Calculated properties

With r²SCAN, we obtain for the H interstitial near the amorphous Al2O3/bixbyite In2O3(001) interface (7.3 Å inside c-In2O3 (bixbyite) from interface #1, 1 O neighbours at charge +1, 2 In neighbours at charge -1) (remark: one site in one model; one charge is only metastable; its depth differs with its charge; the same calculation in HSE06 missed its lab check) a +1/0 ionization level above the VBM of bixbyite In2O3 of 4.41 eV and a +1/-1 ionization level above the VBM of bixbyite In2O3 of 3.01 eV.